Q: What does DFT (r2SCAN) give for CdAsO2Cl (space group #11)?
A: The E_f is -1.31 eV per atom.

Q: What does hybrid DFT (HSE06) give for Ir6Ge2Si (space group #174)?
A: The E_f is -0.19 eV per atom.

Q: What does hybrid DFT (HSE06) give for Al5Pt4Rh (space group #123) (remark: doubtful: it includes the strain energy of another functional's geometry)?
A: The E_f is -1.14 eV per atom.

Q: What does MACE-MPA-0 (machine-learned potential) give for Au2CuY (space group #139)?
A: The E_f is -0.51 eV per atom.

Task: estimate the SOGGA result for MnTi3Ta2 (space group #166).
Answer: E_f -0.08 eV per atom

Q: What does GAM give for Ag3LiPd2Y6 (space group #107)?
A: The E_f is -0.27 eV per atom.

Task: estimate the BEEF-vdW result for MoZrS4 (space group #59).
Answer: E_f -1.05 eV per atom

Task: estimate the DFT (PBEsol) result for WYMgBaO6 (space group #8).
Answer: E_f -2.70 eV per atom